freestanding corundum-type Al2O3 (α phase, R-3c) nanosheet with (01-12) faces and a thickness of 8 cation layers, indexed on a 4.8 × 4.8 × 13.0 Å cell, with 2 H2O taken up on each face per 24 Å² cell | r²SCAN on r²SCAN+rVV10 geometries (remark: not checked against measurements) | energy relative to the bulk α (corundum, R-3c) phase and free H2O at 0 K -56.8 meV per cation